DFT results

| formula | space group | system | functional | remark | energy of substitution [eV] |
|---|---|---|---|---|---|
| Cu2InAlSe4 | I-42m | Tl substituting for In, 1 in 4 | SCAN | doubtful: it includes the strain energy of another functional's geometry | 1.07 |
| Nb$_2$Si$_3$C$_5$ | P3m1, trigonal | substitutional Ge impurity at the C site (site 3 of 5), site fraction 1/20 | rev-vdW-DF2 | doubtful: it includes the strain energy of another functional's geometry | 2.83 |
| MgB7 | C2/m | Cd substituting for B (site 2 of 5), 1 in 56 | LDA | doubtful: it includes the strain energy of another functional's geometry | 6.22 |
| Pt$_2$AgSn$_4$ | R-3m, rhombohedral | substitutional Sb impurity at the Sn site (4-fold site), site fraction 1/16 | LDA | doubtful: it includes the strain energy of another functional's geometry | 0.35 |
| MgAg$_2$GeO$_4$ | I-4, tetragonal | substitutional Au impurity at the Mg site, site fraction 1/4 | r2SCAN | - | 7.08 |
| Ba$_2$TaRuO$_6$ | Fm-3m, cubic | substitutional Nb impurity at the Ta site, site fraction 1/4 | r2SCAN | doubtful | 0.55 |
| ordered Mg$_{0.5}$Cd$_{0.25}$Hg$_{0.25}$Se | P3m1, trigonal | substitutional In impurity at the Cd site, site fraction 1/4 | r2SCAN | - | 0.88 |
| CuMoO$_4$-III | - | substitutional Re impurity at the Cu site, site fraction 1/4 | WC | not the ground state; doubtful: it includes the strain energy of another functional's geometry | -2.69 |